formula	symmetry	system	theory	remark	result
L12 Pd3Au	Pm-3m	-2% biaxial strain parallel to (110)	EAM (force field)	without LO-TO splitting	top zone-centre optical mode 204 cm-1
Ca2HfSnO6	Amm2	-	MACE-MPA-0 (machine-learned potential)	-	lowest zone-centre optic mode frequency (negative when imaginary) -151.7 cm-1